Simulation summary

Calculations on a Ga atom (with a share of the trapped electrons; neighbours O at 1.80 and 1.93 Å; nearest metal In at 2.66 Å; 1.65 Å from the defect) at an O vacancy holding one H (charge -1; as H on metal; the missing O was bonded to 1 In and 2 Ga; nearest metals Ga at 1.6 Å, Ga at 1.8 Å, In at 2.3 Å, Zn at 3.2 Å and Zn at 3.2 Å) in amorphous InGaZnO4 with a low mass density of 4.75 g cm⁻³ with DFT (r2SCAN) (remark: a learned potential made the glass; metals trap two of the electrons, and in HSE06 such forms are almost never as stable as charge +1) yield a gain of s electrons in the atom's sphere (relative to the same atom without the defect) of 0.20.